Relaxed structures from a DFT study of interstitial F at the coincidence interface of Al3Sc(111) with N-terminated wurtzite AlN(000-1)

They can include metastable forms and reference structures, such as a clean host or a free molecule. Learned potentials proposed many of the starting structures, and made any amorphous part.

A periodic cell (Al133FN52Sc27), relaxed in r2SCAN with the first 42 atoms held:
213
Lattice="11.5584 0 0 -5.7792 10.0099 0 0.4357 -1.8215 26.6868" pbc="T T T"
Al 9.463 2.091 21.524
N 1.896 -0.734 21.646
N 5.02 0.044 21.645
N 8.093 0.797 21.587
N -0.288 1.554 21.588
N 5.932 3.157 21.632
N -2.54 3.924 21.591
N 0.586 4.606 21.641
N 3.678 5.422 21.628
N -1.651 6.96 21.646
N 4.521 8.515 21.634
N 2.839 2.342 21.706
N 6.767 6.238 21.708
N 1.432 7.695 21.701
Al 0.093 -0.245 22.242
Al 3.24 0.523 22.241
Al 6.345 1.363 22.238
Al 4.173 3.673 22.249
Al -1.172 5.153 22.244
Al 1.919 5.875 22.246
Al 4.947 6.727 22.242
Al -3.413 7.491 22.241
Al -0.34 8.261 22.237
Al 8.54 -0.987 22.253
Al 1.031 2.829 22.266
Al 7.252 4.425 22.26
Al 2.216 -0.417 24.783
Al 5.123 -0.433 24.786
Al 5.075 4.538 24.823
Al 2.209 4.629 24.821
Al -2.12 7.066 24.789
Al 3.72 7.064 24.816
Al 8.05 -0.421 24.884
Al 10.939 -0.405 24.853
Al 6.552 2.018 24.858
Al 0.74 2.106 24.886
Sc 3.612 2.074 24.883
Al 7.989 4.525 24.888
Al -0.712 4.599 24.859
Sc 6.587 7.032 24.88
Sc 0.801 7.121 24.885
Sc 9.444 2.069 24.973
Al 3.244 2.208 0.534
Al 1.781 4.741 0.538
Al 4.682 4.704 0.52
Al 0.337 7.229 0.519
Al 6.114 7.199 0.535
Al -3.979 9.732 0.532
Al -1.107 9.723 0.534
Al 1.821 9.722 0.534
Al 4.697 9.73 0.518
Sc 0.376 2.24 0.575
Sc 6.137 2.183 0.575
Al 9.039 2.207 0.571
Al -1.1 4.739 0.574
Al 7.553 4.704 0.573
Sc -2.574 7.23 0.577
Sc 3.24 7.221 0.574
Al 0.361 0.544 2.915
Sc 3.247 0.539 2.91
Al 6.14 0.535 2.914
Sc 9.032 0.533 2.908
Al -1.084 3.046 2.937
Al 1.806 3.049 2.914
Al 4.692 3.035 2.92
Al 7.58 3.035 2.938
Al -2.54 5.545 2.938
Al 3.244 5.547 2.92
Sc 6.125 5.54 2.912
Sc 0.358 5.556 2.912
Al -3.985 8.046 2.912
Al -1.094 8.05 2.917
Al 1.806 8.049 2.917
Al 4.688 8.042 2.916
Al 1.805 1.369 5.274
Al 4.708 1.368 5.285
Al 7.593 1.356 5.289
Al 10.476 1.36 5.286
Al 0.37 3.882 5.285
Sc 3.251 3.872 5.274
Al 6.138 3.872 5.299
Sc 9.031 3.869 5.323
Al -1.077 6.373 5.289
Al 1.811 6.376 5.289
Al 4.695 6.369 5.289
Al 7.57 6.366 5.288
Al -2.527 8.867 5.276
Sc 0.368 8.873 5.265
Al 3.255 8.869 5.285
Sc 6.143 8.866 5.263
Al 1.842 -0.27 7.637
Al 4.659 -0.308 7.642
Al 10.49 -0.289 7.62
Al 3.288 2.145 7.648
Sc 0.376 2.245 7.635
Sc -2.571 7.165 7.637
Al 0.342 7.193 7.643
Al 7.561 -0.339 7.667
Sc 6.206 2.166 7.675
Al 9.052 2.192 7.679
Al -1.075 4.701 7.69
Al 1.853 4.68 7.681
Al 4.727 4.674 7.661
Al 7.589 4.686 7.704
Sc 3.253 7.19 7.671
Al 6.142 7.23 7.665
Al 0.527 0.63 9.885
Al 4.726 2.856 9.915
Al -1.228 8.088 9.863
Al 5.995 0.343 10.032
Sc 9.012 0.512 10.007
Al 2.045 2.953 10.02
Al 3.33 5.503 10.04
Al 1.741 8.004 10.034
Al 4.706 8.086 10.003
Al -4.017 8.266 10.022
Al -1.044 3.02 10.082
Al -2.52 5.508 10.095
Sc 0.414 5.458 10.077
Sc 6.191 5.601 10.085
Al 7.61 3.004 10.198
Sc 3.225 0.547 11.975
F 9.456 0.409 12.216
Sc 0.065 -0.597 12.27
Al 6.14 1.644 12.342
Al 0.753 2.762 12.33
Sc 3.829 3.827 12.302
Sc -0.055 8.332 12.3
Al 9.412 2.472 12.439
Al 7.433 4.484 12.439
Al 1.89 6.128 12.448
Al 4.771 6.617 12.429
Al -3.162 7.343 12.355
Al -1.253 5.176 12.46
Al 2.927 8.645 12.467
N 3.217 0.557 14.161
N 6.351 1.36 14.271
N 9.431 2.114 14.334
N 0.966 2.866 14.284
N -3.446 7.475 14.292
N 8.552 -0.979 14.37
N 0.106 -0.233 14.355
N 4.088 3.645 14.367
N 7.229 4.434 14.36
N -1.201 5.19 14.398
N 1.882 5.931 14.398
N 5.002 6.701 14.383
N -0.318 8.281 14.373
Al 1.912 -0.725 14.808
Al 4.988 0.074 14.802
Al -0.352 1.566 14.85
Al 2.759 2.326 14.803
Al 5.879 3.157 14.844
Al 8.111 0.823 14.856
Al -2.553 3.911 14.887
Al 0.563 4.655 14.877
Al 3.659 5.436 14.903
Al 6.776 6.221 14.863
Al -1.652 6.996 14.856
Al 1.445 7.738 14.89
Al 4.553 8.495 14.889
N 1.914 -0.727 16.726
N 4.994 0.068 16.722
N 2.773 2.331 16.718
N 8.115 0.823 16.786
N -0.342 1.584 16.782
N 5.895 3.134 16.75
N -2.551 3.888 16.81
N 0.568 4.647 16.777
N 3.669 5.432 16.799
N 6.787 6.22 16.765
N -1.667 6.984 16.764
N 1.443 7.738 16.782
N 4.554 8.505 16.783
Al 8.553 -0.999 17.296
Al 0.128 -0.233 17.264
Al 3.225 0.558 17.292
Al 6.318 1.342 17.28
Al 9.449 2.097 17.336
Al 1.022 2.859 17.29
Al 4.106 3.623 17.278
Al 7.213 4.427 17.291
Al -1.202 5.191 17.286
Al 1.89 5.942 17.312
Al 5.009 6.712 17.312
Al -3.437 7.491 17.301
Al -0.334 8.274 17.279
N 8.541 -1.014 19.195
N 0.133 -0.247 19.171
N 3.228 0.554 19.199
N 6.313 1.334 19.178
N 1.052 2.853 19.189
N 4.122 3.625 19.19
N 7.212 4.442 19.192
N -1.191 5.197 19.186
N 1.891 5.935 19.212
N 5.005 6.717 19.212
N -3.437 7.484 19.207
N -0.327 8.267 19.196
N 9.457 2.093 19.331
Al 1.905 -0.738 19.745
Al 4.999 0.042 19.744
Al 8.039 0.742 19.685
Al -0.219 1.54 19.683
Al 5.899 3.14 19.739
Al -2.569 3.998 19.684
Al 0.578 4.642 19.746
Al 3.674 5.423 19.733
Al -1.652 6.984 19.741
Al 4.548 8.506 19.739
Al 2.822 2.348 19.775
Al 6.77 6.23 19.775
Al 1.433 7.712 19.766

A slab (Al133FN52Sc27, net moment 6.4 μB), relaxed in r2SCAN with the first 42 atoms held:
213
Lattice="11.5584 0 0 -5.7792 10.0099 0 0 0 37.7" pbc="T T F"
N 8.093 0.797 13.529
N -0.288 1.554 13.53
Al 9.463 2.091 13.466
N 9.018 3.924 13.533
N 5.02 0.044 13.587
N 2.839 2.342 13.647
N 5.932 3.157 13.574
N 0.586 4.606 13.583
N 3.678 5.422 13.57
N 6.767 6.238 13.65
N -1.651 6.96 13.588
N 1.432 7.695 13.643
N 4.521 8.515 13.576
N -3.883 9.276 13.588
Al 3.24 0.523 14.183
Al 6.345 1.363 14.18
Al 1.031 2.829 14.208
Al 4.173 3.673 14.19
Al 7.252 4.425 14.202
Al -1.172 5.153 14.186
Al 1.919 5.875 14.188
Al 4.947 6.727 14.184
Al -3.413 7.491 14.183
Al -0.34 8.261 14.179
Al 2.761 9.023 14.195
Al 5.872 9.765 14.184
Al -2.12 7.066 16.731
Al -3.563 9.593 16.725
Al -0.656 9.577 16.728
Al 6.552 2.018 16.8
Al 0.74 2.106 16.828
Sc 3.612 2.074 16.824
Al 5.075 4.538 16.765
Al 7.989 4.525 16.83
Al -0.712 4.599 16.801
Al 2.209 4.629 16.763
Sc 6.587 7.032 16.822
Sc 0.801 7.121 16.827
Al 3.72 7.064 16.758
Al 2.271 9.589 16.826
Al 5.16 9.605 16.795
Sc 9.444 2.069 16.915
N 3.24 0.55 6.542
N 4.124 3.631 6.534
N 1.892 5.927 6.54
N 5.007 6.715 6.501
N -3.433 7.481 6.543
N -0.329 8.248 6.52
N 6.351 1.311 6.554
N 0.997 2.845 6.592
N 7.237 4.399 6.554
N -1.214 5.17 6.566
N 2.786 9.016 6.56
N 5.894 9.795 6.617
Al 5.07 0.015 6.836
N 9.461 2.089 6.815
Al -1.602 6.952 6.843
Al 4.615 8.488 6.845
Al 8.087 0.833 6.874
Al -0.297 1.562 6.861
Al 2.733 2.362 6.864
Al 5.917 3.053 6.858
Al 9.059 3.909 6.876
Al 0.518 4.604 6.85
Al 3.72 5.473 6.853
Al 6.728 6.216 6.851
Al 1.393 7.744 6.859
Al -3.929 9.295 6.878
N 4.981 0.037 8.811
Al 9.452 2.083 8.834
N 2.842 2.328 8.799
N 5.895 3.166 8.797
N 0.59 4.684 8.816
N 3.656 5.402 8.8
N 6.805 6.215 8.793
N -1.682 6.985 8.814
N 1.465 7.715 8.797
N 4.522 8.493 8.816
N -3.842 9.263 8.815
N 8.103 0.756 8.889
N 8.976 3.917 8.889
N -0.308 1.581 8.969
Al 6.318 1.326 9.183
Al 1.042 2.874 9.185
Al -1.202 5.192 9.196
Al 5 6.709 9.204
Al -0.335 8.254 9.205
Al 5.893 9.766 9.172
Al 3.244 0.541 9.296
Al 4.125 3.629 9.287
Al 7.218 4.434 9.29
Al 1.899 5.936 9.291
Al -3.425 7.479 9.295
Al 2.778 8.988 9.296
N 6.309 1.343 11.149
N 3.227 0.55 11.218
N 1.07 2.87 11.162
N 4.128 3.632 11.203
N 7.208 4.442 11.202
N -1.182 5.19 11.159
N 1.904 5.939 11.21
N 5.007 6.704 11.169
N -3.436 7.474 11.218
N -0.318 8.253 11.18
N 2.762 8.981 11.21
N 5.908 9.737 11.151
Al 8.073 0.78 11.543
Al -0.274 1.557 11.458
N 9.448 2.096 11.455
Al 5.015 0.04 11.64
Al 9.009 3.947 11.551
Al 0.578 4.636 11.643
Al -1.644 6.965 11.643
Al 4.556 8.501 11.639
Al 2.809 2.349 11.678
Al 5.908 3.13 11.657
Al 3.681 5.429 11.652
Al 6.768 6.224 11.681
Al 1.435 7.714 11.678
Al -3.892 9.273 11.657
Sc 0.805 0.428 19.222
Al 3.675 0.387 19.169
Sc 6.567 0.367 19.219
Al 9.471 0.384 19.202
Al -0.662 2.932 19.204
Al 2.207 2.933 19.171
Al 5.118 2.894 19.152
Al 7.975 2.897 19.204
Sc -2.148 5.418 19.224
Al 0.766 5.409 19.151
Sc 3.67 5.409 19.224
Al 6.543 5.381 19.173
Al -3.547 7.925 19.171
Al -0.683 7.912 19.168
Al 2.255 7.909 19.169
Al 5.121 7.923 19.151
Al 5.112 1.233 21.55
Sc 0.782 3.753 21.549
Al -0.654 1.238 21.568
Al 2.224 1.241 21.559
Al 8.004 1.232 21.564
Al -2.115 3.749 21.57
Al 3.667 3.744 21.557
Sc 6.548 3.732 21.557
Al -3.561 6.242 21.564
Al -0.671 6.244 21.553
Al 2.234 6.241 21.555
Al 5.118 6.239 21.564
Al -4.993 8.747 21.56
Sc -2.106 8.744 21.555
Al 0.784 8.74 21.552
Sc 3.677 8.739 21.551
Al 0.777 2.07 23.916
Sc 3.67 2.072 23.919
Al 6.562 2.08 23.936
Sc 9.449 2.073 23.933
Al -0.664 4.573 23.931
Al 2.232 4.578 23.913
Al 5.116 4.577 23.919
Al 8.004 4.573 23.93
Al -2.112 7.073 23.923
Sc 0.784 7.079 23.906
Al 3.68 7.07 23.912
Sc 6.567 7.074 23.948
Al -3.556 9.577 23.915
Al -0.663 9.582 23.921
Al 2.229 9.582 23.925
Al 5.119 9.58 23.917
Sc 0.775 0.402 26.269
Al 3.661 0.377 26.277
Sc 6.569 0.415 26.262
Al 9.458 0.418 26.31
Al -0.686 2.897 26.313
Al 2.234 2.896 26.28
Al 5.126 2.925 26.286
Al 7.999 2.919 26.328
Sc -2.113 5.405 26.29
Al 0.788 5.428 26.27
Sc 3.679 5.41 26.284
Al 6.562 5.383 26.321
Al -3.545 7.911 26.329
Al -0.682 7.915 26.265
Al 2.24 7.911 26.263
Al 5.12 7.914 26.306
Al 4.999 1.293 28.497
Al 0.776 8.63 28.478
Sc 0.805 3.751 28.576
Al -0.624 6.226 28.595
Al 2.192 1.216 28.683
Al 8.146 1.346 28.685
Al 3.664 3.785 28.695
Al -3.557 6.209 28.683
Al 2.259 6.238 28.662
Al 5.099 6.232 28.698
Al -4.997 8.758 28.664
Sc 3.64 8.758 28.652
Al -0.657 1.241 28.771
Sc 6.53 3.712 28.784
Al -2.082 3.757 28.823
Sc -2.068 8.731 28.796
Al 6.419 0.315 30.497
Sc 0.751 7.216 30.926
Sc 3.821 2.007 30.96
Al 0.834 2.064 31.038
Al -0.443 4.57 31.038
Al -2.111 6.644 30.987
Al 3.667 7.035 31.032
Al 5.227 9.581 30.962
Al 2.236 4.596 31.12
Al 4.909 4.66 31.107
Sc 6.584 7.017 31.053
Al -3.698 9.682 31.051
F -3.374 6.492 32.255

A slab (Al133FN52Sc27, net moment 6.4 μB), relaxed in r2SCAN with the first 42 atoms held:
213
Lattice="11.5584 0 0 -5.7792 10.0099 0 0 0 37.7" pbc="T T F"
N 8.093 0.797 13.529
N -0.288 1.554 13.53
Al 9.463 2.091 13.466
N 9.018 3.924 13.533
N 5.02 0.044 13.587
N 2.839 2.342 13.647
N 5.932 3.157 13.574
N 0.586 4.606 13.583
N 3.678 5.422 13.57
N 6.767 6.238 13.65
N -1.651 6.96 13.588
N 1.432 7.695 13.643
N 4.521 8.515 13.576
N -3.883 9.276 13.588
Al 3.24 0.523 14.183
Al 6.345 1.363 14.18
Al 1.031 2.829 14.208
Al 4.173 3.673 14.19
Al 7.252 4.425 14.202
Al -1.172 5.153 14.186
Al 1.919 5.875 14.188
Al 4.947 6.727 14.184
Al -3.413 7.491 14.183
Al -0.34 8.261 14.179
Al 2.761 9.023 14.195
Al 5.872 9.765 14.184
Al -2.12 7.066 16.731
Al -3.563 9.593 16.725
Al -0.656 9.577 16.728
Al 6.552 2.018 16.8
Al 0.74 2.106 16.828
Sc 3.612 2.074 16.824
Al 5.075 4.538 16.765
Al 7.989 4.525 16.83
Al -0.712 4.599 16.801
Al 2.209 4.629 16.763
Sc 6.587 7.032 16.822
Sc 0.801 7.121 16.827
Al 3.72 7.064 16.758
Al 2.271 9.589 16.826
Al 5.16 9.605 16.795
Sc 9.444 2.069 16.915
N 3.24 0.55 6.542
N 4.124 3.631 6.534
N 1.892 5.927 6.54
N 5.008 6.716 6.501
N -3.433 7.481 6.542
N -0.328 8.248 6.521
N 6.351 1.312 6.554
N 0.998 2.846 6.59
N 7.237 4.399 6.554
N -1.214 5.17 6.566
N 2.786 9.017 6.56
N 5.895 9.795 6.615
Al 5.07 0.015 6.836
N 9.461 2.089 6.814
Al 0.519 4.604 6.85
Al -1.601 6.952 6.843
Al 4.616 8.488 6.845
Al 8.087 0.833 6.873
Al -0.296 1.562 6.859
Al 2.733 2.362 6.863
Al 5.918 3.053 6.858
Al 9.06 3.909 6.875
Al 3.72 5.473 6.853
Al 6.728 6.217 6.851
Al 1.393 7.744 6.859
Al -3.929 9.295 6.878
N 4.981 0.037 8.81
Al 9.452 2.083 8.833
N 2.843 2.329 8.798
N 5.895 3.166 8.798
N 0.59 4.684 8.816
N 3.657 5.402 8.8
N 6.806 6.215 8.793
N -1.682 6.985 8.815
N 1.465 7.715 8.797
N 4.523 8.494 8.816
N -3.842 9.263 8.815
N 8.104 0.756 8.889
N 8.976 3.917 8.889
N -0.307 1.581 8.965
Al 6.318 1.326 9.183
Al 1.042 2.874 9.186
Al -1.202 5.192 9.195
Al 5 6.709 9.203
Al -0.334 8.254 9.205
Al 5.893 9.766 9.173
Al 3.244 0.541 9.296
Al 4.125 3.629 9.287
Al 7.218 4.434 9.29
Al 1.899 5.936 9.291
Al -3.424 7.479 9.295
Al 2.779 8.988 9.296
N 6.309 1.343 11.149
N 3.227 0.55 11.218
N 1.07 2.87 11.162
N 4.128 3.632 11.204
N 7.208 4.442 11.202
N -1.182 5.19 11.159
N 1.904 5.939 11.21
N 5.007 6.704 11.169
N -3.436 7.475 11.218
N -0.317 8.253 11.18
N 2.762 8.981 11.21
N 5.908 9.738 11.151
Al 8.073 0.78 11.543
Al -0.273 1.557 11.46
N 9.448 2.096 11.455
Al 5.015 0.04 11.64
Al 9.009 3.947 11.551
Al 0.578 4.636 11.643
Al -1.644 6.965 11.643
Al 4.556 8.501 11.639
Al 2.809 2.349 11.678
Al 5.908 3.13 11.656
Al 3.682 5.429 11.652
Al 6.768 6.224 11.681
Al 1.436 7.714 11.678
Al -3.891 9.273 11.657
Sc 0.805 0.429 19.222
Al 3.675 0.388 19.168
Sc 6.567 0.367 19.22
Al 9.471 0.384 19.203
Al -0.662 2.932 19.205
Al 2.207 2.933 19.171
Al 5.119 2.895 19.152
Al 7.976 2.897 19.205
Sc -2.148 5.419 19.224
Al 0.766 5.409 19.151
Sc 3.67 5.409 19.225
Al 6.543 5.382 19.173
Al -3.547 7.926 19.17
Al -0.684 7.912 19.167
Al 2.255 7.909 19.171
Al 5.121 7.923 19.152
Sc 0.782 3.752 21.549
Sc -2.107 8.746 21.549
Al -0.653 1.238 21.569
Al 2.224 1.241 21.558
Al 5.112 1.233 21.551
Al 8.004 1.232 21.567
Al -2.116 3.748 21.569
Al 3.666 3.745 21.559
Sc 6.548 3.732 21.558
Al -3.561 6.241 21.562
Al -0.672 6.245 21.552
Al 2.233 6.242 21.557
Al 5.117 6.239 21.563
Al -4.994 8.748 21.56
Al 0.784 8.741 21.553
Sc 3.676 8.74 21.555
Al 0.78 2.069 23.921
Sc 3.67 2.074 23.919
Al 6.564 2.081 23.938
Sc 9.453 2.073 23.935
Al -0.665 4.572 23.924
Al 2.229 4.576 23.921
Al 5.113 4.576 23.924
Al 8.001 4.571 23.927
Al -2.113 7.071 23.91
Sc 0.785 7.077 23.909
Al 3.678 7.072 23.917
Sc 6.561 7.072 23.943
Al -3.559 9.578 23.911
Al -0.659 9.586 23.915
Al 2.229 9.585 23.928
Al 5.12 9.577 23.925
Al -0.671 7.919 26.245
Sc 0.792 0.392 26.285
Al 3.665 0.395 26.259
Sc 6.564 0.424 26.273
Al 9.463 0.414 26.317
Al -0.684 2.894 26.31
Al 2.236 2.895 26.291
Al 5.117 2.928 26.295
Al 8 2.92 26.325
Sc -2.107 5.405 26.277
Al 0.785 5.426 26.271
Sc 3.669 5.412 26.295
Al 6.56 5.381 26.317
Al -3.541 7.901 26.293
Al 2.251 7.922 26.268
Al 5.119 7.907 26.314
Al 4.963 1.318 28.519
Al 0.79 8.647 28.472
Sc 0.775 3.764 28.572
Al -0.654 6.26 28.628
Al -4.976 8.71 28.645
Sc -2.061 8.758 28.639
Al -0.668 1.252 28.737
Al 8.16 1.348 28.672
Al 3.641 3.785 28.724
Al -3.534 6.197 28.677
Al 2.243 6.249 28.683
Al 5.093 6.211 28.693
Sc 3.669 8.75 28.694
Al 2.167 1.201 28.753
Al -2.091 3.745 28.782
Sc 6.53 3.706 28.794
Al 6.451 0.365 30.473
Al -2.13 6.904 30.927
Sc 0.774 7.3 30.945
Sc 3.723 1.991 31.042
Al 0.683 2.124 30.977
Al -0.514 4.724 31.008
Al 3.684 7.01 31.047
Sc 6.562 6.972 30.993
Al 5.36 9.601 31.01
Al 2.184 4.61 31.138
Al 4.888 4.634 31.138
Al -3.554 9.431 31.128
F 3.237 0.384 32.272

A slab (Al133FN52Sc27, net moment 6.4 μB), relaxed in r2SCAN with the first 42 atoms held:
213
Lattice="11.5584 0 0 -5.7792 10.0099 0 0 0 37.7" pbc="T T F"
N 8.093 0.797 13.529
N -0.288 1.554 13.53
Al 9.463 2.091 13.466
N 9.018 3.924 13.533
N 5.02 0.044 13.587
N 2.839 2.342 13.647
N 5.932 3.157 13.574
N 0.586 4.606 13.583
N 3.678 5.422 13.57
N 6.767 6.238 13.65
N -1.651 6.96 13.588
N 1.432 7.695 13.643
N 4.521 8.515 13.576
N -3.883 9.276 13.588
Al 3.24 0.523 14.183
Al 6.345 1.363 14.18
Al 1.031 2.829 14.208
Al 4.173 3.673 14.19
Al 7.252 4.425 14.202
Al -1.172 5.153 14.186
Al 1.919 5.875 14.188
Al 4.947 6.727 14.184
Al -3.413 7.491 14.183
Al -0.34 8.261 14.179
Al 2.761 9.023 14.195
Al 5.872 9.765 14.184
Al -2.12 7.066 16.731
Al -3.563 9.593 16.725
Al -0.656 9.577 16.728
Al 6.552 2.018 16.8
Al 0.74 2.106 16.828
Sc 3.612 2.074 16.824
Al 5.075 4.538 16.765
Al 7.989 4.525 16.83
Al -0.712 4.599 16.801
Al 2.209 4.629 16.763
Sc 6.587 7.032 16.822
Sc 0.801 7.121 16.827
Al 3.72 7.064 16.758
Al 2.271 9.589 16.826
Al 5.16 9.605 16.795
Sc 9.444 2.069 16.915
N 3.24 0.551 6.542
N 4.124 3.631 6.534
N 1.892 5.927 6.54
N 5.008 6.716 6.501
N -3.433 7.481 6.543
N -0.328 8.248 6.521
N 6.351 1.312 6.554
N 0.998 2.846 6.59
N 7.237 4.399 6.554
N -1.214 5.17 6.566
N 2.786 9.017 6.56
N 5.895 9.795 6.615
Al 5.07 0.016 6.836
N 9.461 2.09 6.814
Al 0.518 4.604 6.85
Al -1.601 6.952 6.843
Al 4.616 8.488 6.845
Al 8.087 0.833 6.874
Al -0.296 1.562 6.86
Al 2.733 2.363 6.864
Al 5.918 3.054 6.858
Al 9.06 3.909 6.876
Al 3.72 5.473 6.853
Al 6.728 6.217 6.852
Al 1.393 7.744 6.859
Al -3.929 9.295 6.878
N 4.981 0.037 8.811
Al 9.452 2.083 8.834
N 2.843 2.329 8.799
N 5.895 3.166 8.798
N 0.59 4.684 8.816
N 3.657 5.402 8.8
N 6.806 6.215 8.793
N -1.682 6.985 8.815
N 1.465 7.715 8.797
N 4.523 8.494 8.816
N -3.842 9.263 8.815
N 8.104 0.757 8.889
N 8.976 3.917 8.889
N -0.307 1.581 8.965
Al 6.319 1.326 9.183
Al 1.042 2.874 9.186
Al -1.202 5.192 9.195
Al 5 6.709 9.203
Al -0.334 8.254 9.206
Al 5.893 9.767 9.173
Al 3.244 0.541 9.296
Al 4.125 3.63 9.287
Al 7.218 4.434 9.29
Al 1.899 5.936 9.291
Al -3.424 7.479 9.295
Al 2.779 8.988 9.296
N 6.309 1.343 11.149
N 3.227 0.55 11.218
N 1.07 2.87 11.162
N 4.128 3.632 11.204
N 7.208 4.443 11.203
N -1.181 5.19 11.159
N 1.904 5.939 11.21
N 5.007 6.704 11.169
N -3.436 7.475 11.218
N -0.317 8.253 11.18
N 2.762 8.981 11.21
N 5.908 9.738 11.151
Al 8.073 0.78 11.544
Al -0.273 1.557 11.461
N 9.448 2.096 11.455
Al 5.015 0.04 11.64
Al 9.009 3.947 11.551
Al 0.578 4.636 11.643
Al -1.644 6.965 11.643
Al 4.556 8.501 11.639
Al 2.809 2.349 11.679
Al 5.908 3.131 11.657
Al 3.682 5.429 11.652
Al 6.768 6.224 11.681
Al 1.436 7.714 11.678
Al -3.891 9.273 11.657
Sc 0.805 0.429 19.222
Al 3.676 0.388 19.168
Sc 6.568 0.367 19.222
Al 9.471 0.383 19.201
Al -0.662 2.933 19.204
Al 2.206 2.934 19.169
Al 5.119 2.894 19.15
Al 7.975 2.897 19.203
Sc -2.148 5.419 19.224
Al 0.765 5.408 19.15
Sc 3.669 5.41 19.224
Al 6.543 5.382 19.171
Al -3.548 7.925 19.171
Al -0.683 7.912 19.167
Al 2.255 7.909 19.17
Al 5.122 7.923 19.151
Sc 0.781 3.753 21.548
Al -0.655 1.239 21.568
Al 2.225 1.242 21.557
Al 5.115 1.231 21.551
Al 8.004 1.233 21.567
Al -2.116 3.748 21.571
Al 3.666 3.746 21.556
Sc 6.547 3.735 21.554
Al -3.561 6.241 21.562
Al -0.67 6.245 21.555
Al 2.233 6.242 21.558
Al 5.118 6.241 21.56
Al -4.994 8.748 21.558
Sc -2.108 8.744 21.551
Al 0.783 8.741 21.556
Sc 3.677 8.739 21.55
Al 0.779 2.07 23.918
Sc 3.67 2.073 23.909
Al 6.563 2.083 23.928
Sc 9.451 2.072 23.935
Al -0.664 4.571 23.929
Al 2.229 4.577 23.917
Al 5.116 4.575 23.922
Al 8 4.57 23.933
Al -2.111 7.071 23.921
Sc 0.783 7.077 23.917
Al 3.679 7.071 23.914
Sc 6.564 7.076 23.934
Al -3.555 9.578 23.915
Al -0.663 9.582 23.916
Al 2.231 9.582 23.924
Al 5.118 9.58 23.922
Sc 0.78 0.396 26.278
Al 3.669 0.387 26.263
Sc 6.564 0.428 26.27
Al 9.457 0.419 26.321
Al -0.677 2.894 26.313
Al 2.237 2.892 26.283
Al 5.127 2.931 26.27
Al 8 2.916 26.323
Sc -2.105 5.397 26.288
Al 0.788 5.413 26.278
Sc 3.676 5.413 26.293
Al 6.569 5.392 26.303
Al -3.537 7.909 26.307
Al -0.671 7.916 26.27
Al 2.243 7.917 26.267
Al 5.127 7.91 26.298
Al 5.039 1.299 28.508
Al 0.804 8.672 28.495
Sc 0.803 3.732 28.591
Al -0.636 6.235 28.642
Sc 3.67 8.736 28.643
Al 2.195 1.21 28.684
Al 3.672 3.785 28.7
Al -3.545 6.21 28.66
Al 2.249 6.236 28.678
Al 5.12 6.222 28.683
Al -4.967 8.745 28.666
Sc -2.043 8.765 28.719
Al -0.672 1.229 28.782
Al 8.071 1.283 28.759
Al -2.083 3.715 28.8
Sc 6.542 3.721 28.759
Al 6.308 0.224 30.579
Sc 3.774 2.027 30.949
Al -2.135 6.713 30.943
Al -0.451 4.611 31.042
Al 3.725 7.01 31.001
Sc 6.593 6.998 31.004
Sc 0.796 7.255 30.989
Al 5.249 9.558 30.965
Al 0.822 2.032 31.055
Al 2.241 4.59 31.14
Al 4.93 4.641 31.133
Al -3.646 9.605 31.091
F 0.737 9.101 31.974
